At the DFT (r2SCAN) level, a (001) film of MnB (about 8 Å thick, with Cr for the outermost Mn) shows an electronic DOS in a window of about ±0.2 eV centered on the Fermi energy of 0.486 states/eV per atom, a spin polarization around the Fermi energy of -7.52 % and a highest spin magnetic moment among all atomic sites of 2.460 μB. According to DFT (PBEsol), the (111) surface of MoCo3 (Pm-3m) (4.1 Å film) has an electronic DOS in a window of about ±0.2 eV centered on the Fermi energy of 1.285 states/eV per atom, a spin polarization around the Fermi energy of -48.63 % and a highest spin magnetic moment among all atomic sites of 0.847 μB. At the DFT (LDA) level, intermetallic Co2PdNi2(110) surface (I4mm) (slab thickness = 5.3 Å) shows an electronic DOS in a window of about ±0.2 eV centered on the Fermi energy of 1.444 states/eV per atom, a spin polarization around the Fermi energy of -73.23 % and a highest spin magnetic moment among all atomic sites of 1.883 μB. According to PW91, the (100) surface of yttrium aluminum silicide Y2AlSi2 (Immm) (slab thickness = 4.1 Å) (remark: doubtful) has an electronic DOS in a window of about ±0.2 eV centered on the Fermi energy of 0.468 states/eV per atom. At the revPBE level, a slab model of the (10-10) surface of titanium rhenium silicide TiReSi (approximately 8 Å thick, indexed in the unit cell of the ordered structure) shows an electronic DOS in a window of about ±0.2 eV centered on the Fermi energy of 0.779 states/eV per atom. According to DFT (PBEsol), a slab model of the (010) surface of tantalum pentoxide (thickness ~13 Å, Se replacing the outermost O atoms) has an electronic DOS in a window of about ±0.2 eV centered on the Fermi energy of 0.381 states/eV per atom. At the DFT (PBEsol) level, the strontium palladium platinum arsenide SrPdPtAs2 (P4/nmm) shows an electronic DOS in a window of about ±0.2 eV centered on the Fermi energy of 0.559 states/eV per atom, a Hill shear modulus of 33.37 GPa, a Hill-averaged Young's modulus of 91.00 GPa, an elastic stiffness constant C11 of 145.9 GPa, an elastic stiffness constant C12 of 84.33 GPa and an elastic stiffness constant C13 of 95.12 GPa. At the DFT (r2SCAN) level, intermetallic InGa (Pm-3m) shows an electronic DOS in a window of about ±0.2 eV centered on the Fermi energy of 0.398 states/eV per atom and an average band velocity magnitude at EF of 14.97 10⁵ m/s. According to MS2, a slab model of the (111) surface of titanium hydride (slab thickness of about 10 Å) has an electronic DOS in a window of about ±0.2 eV centered on the Fermi energy of 0.594 states/eV per atom. According to DFT (PBE), a (11-20) film of AuAg (about 7 Å thick, with Cu for the outermost Ag) (remark: doubtful) has an electronic DOS in a window of about ±0.2 eV centered on the Fermi energy of 0.379 states/eV per atom. According to DFT (PBEsol), the (100) surface of iron nickel boride FeNiB2 (Pmn2_1) (slab thickness = 7.7 Å) (remark: doubtful) has an electronic DOS in a window of about ±0.2 eV centered on the Fermi energy of 0.461 states/eV per atom. At the DFT (LDA) level, a slab model of the (001) surface of intermetallic CuNi3Sn2 (t_film ≈ 13 Å, surface ∥ parent {001}_tet, In replacing the outermost Sn) shows an electronic DOS in a window of about ±0.2 eV centered on the Fermi energy of 0.647 states/eV per atom. At the optB86b-vdW level, the (001) surface of Ru2Si (Pnma) (3.7 Å film) shows an electronic DOS in a window of about ±0.2 eV centered on the Fermi energy of 0.856 states/eV per atom. At the DFT (PBE) level, intermetallic HfNi3(0001) surface (P6_3/mmc) (slab thickness = 6.4 Å) (remark: doubtful) shows an electronic DOS in a window of about ±0.2 eV centered on the Fermi energy of 0.769 states/eV per atom. At the DFT (PBE) level, intermetallic NbW (Cmme) shows an electronic DOS in a window of about ±0.2 eV centered on the Fermi energy of 0.648 states/eV per atom. At the DFT (r2SCAN) level, the (0001) surface of europium cadmium arsenide EuCd2As2 (P-3m1) (slab thickness = 14.2 Å) (remark: doubtful) shows an electronic DOS in a window of about ±0.2 eV centered on the Fermi energy of 0.108 states/eV per atom and a spin polarization around the Fermi energy of 81.85 %. According to DFT (PBEsol), intermetallic Ir3Rh (I4/mmm) has an electronic DOS in a window of about ±0.2 eV centered on the Fermi energy of 0.996 states/eV per atom and an average band velocity magnitude at EF of 5.612 10⁵ m/s. At the DFT (LDA) level, intermetallic Hf4AgCu(100) surface (C2/m) (slab thickness = 11.3 Å) shows an electronic DOS in a window of about ±0.2 eV centered on the Fermi energy of 1.500 states/eV per atom. At the DFT (LDA) level, the (100) surface of vanadium dioxide(R) (slab thickness = 9.1 Å) shows an electronic DOS in a window of about ±0.2 eV centered on the Fermi energy of 0.652 states/eV per atom. At the DFT (PBE) level, a slab model of the (110) surface of intermetallic VFe (thickness ~10 Å, Co replacing the outermost V atoms) (remark: doubtful) shows an electronic DOS in a window of about ±0.2 eV centered on the Fermi energy of 1.131 states/eV per atom, a spin polarization around the Fermi energy of -15.98 % and a highest spin magnetic moment among all atomic sites of 2.535 μB. According to rev-vdW-DF2, a 2D sheet of 3R-niobium disulfide (R3m) (2-layer stack) has an electronic DOS in a window of about ±0.2 eV centered on the Fermi energy of 0.921 states/eV per atom. According to DFT (PBE), Ta2NbCN2(010) surface (Amm2) (slab thickness = 4.6 Å) has an electronic DOS in a window of about ±0.2 eV centered on the Fermi energy of 1.014 states/eV per atom. According to DFT (PBEsol), B2 MgSc(110) surface (slab thickness = 15.1 Å) has an electronic DOS in a window of about ±0.2 eV centered on the Fermi energy of 1.392 states/eV per atom. According to PW91+SOC, rock-salt lanthanum arsenide(110) surface (Fm-3m) (slab thickness = 10.9 Å) has an electronic DOS in a window of about ±0.2 eV centered on the Fermi energy of 0.357 states/eV per atom.